crystal & theory & remark & result \\
\hline
P4/nmm Ta2Se(001) on P42/mnm TiO2(100) & r2SCAN+rVV10 & this method failed a lab check: work of separation & work of separation 0.36 J/m² \\
copper gallium telluride (110) covered by cubic cadmium selenide (110) & r2SCAN+rVV10 & - & work of separation 0.94 J/m²; shortest distance across 2.39 Å; interface dipole 0.09 eV \\
Fm-3m SrF2(111) on P63/mmc Sc2O2S(0001) & r2SCAN+rVV10 & - & work of separation 0.49 J/m²; shortest distance across 2.06 Å; interface dipole -0.93 eV \\
interface between CuZn(110) and Ti-terminated Ti$_2$AlN(0001) & r2SCAN+rVV10 & - & work of separation 4.13 J/m²; work of adhesion (at most twice the metal's surface energy) 3.23 J/m²; contact angle 0 degrees; spacing 2.15 Å \\
Fdd2 Y3Ge5(010) on I4/mmm TiGa3(112) & r2SCAN+rVV10 & - & work of separation 1.79 J/m²; shortest distance across 2.61 Å; contact potential -0.31 eV \\
YIr$_2$(110) covered by NbRu(101) & r2SCAN+rVV10 & - & work of separation 4.47 J/m²; shortest distance across 2.52 Å; contact potential -0.11 eV \\
gold(111) covered by AuZn(111) & r2SCAN+rVV10 & - & work of separation 2.16 J/m²; shortest distance across 2.46 Å; contact potential -0.65 eV \\
Mg$_3$P$_2$O$_8$(011) covered by zirconium trisulfide (001) & r2SCAN+rVV10 & - & work of separation 0.22 J/m²; shortest distance across 2.78 Å; interface dipole -0.54 eV \\